DFT results

With HSE06, we obtain for amorphous Sb24Se76 (at.%) (remark: a learned potential made the glass; the network and its density may be an artifact of the potential) a calculated band gap (tail states excluded) of 2.018 eV. With HSE06, we obtain for amorphous Ge8Si8Sb17Se67 (at.%) (remark: a learned potential made the glass) a calculated band gap (tail states excluded) of 2.296 eV.